Simulation summary

crystal & case & theory & remark & result \\
\hline
thermal Mo ALD on Mo(111) with molybdocene dihydride pulsed first and O3 second & doses: 10 Pa for 2 s then 100 Pa for 10 s, with 5 s purges & a mean-field microkinetic model on rev-vdW-DF2 (worse than guessing on published processes) & this model missed its lab check; the growth of metal is probably false, as such processes give oxides; the precursor already loosens a ligand as it lands; the model has no sink for the precursor's carbon, so any that stays limits growth; saturation is unsure, as dense layers rebuild the surface; no growth of Mo, with solid MoO2 favoured; that may be false, as this functional puts deposition too far uphill & net Mo GPC at 100 °C 0.00 atoms/nm²; net Mo GPC at 200 °C 0.00 atoms/nm² \\
thermal ALD of MoSi2 on Si-terminated hexagonal MoSi2(10-11) from MoF6, then SiH3N(CH3)2 & doses: 10 Pa for 2 s then 100 Pa for 10 s, with 5 s purges & a mean-field microkinetic model on rev-vdW-DF2 (worse than guessing on published processes) & this model missed its lab check; saturation is unsure, as dense layers rebuild the surface; self-limited growth, off the film's composition, with solid C favoured & net Mo GPC at 300 °C 0.44 atoms/nm²; net Si GPC at 300 °C 0.16 atoms/nm² \\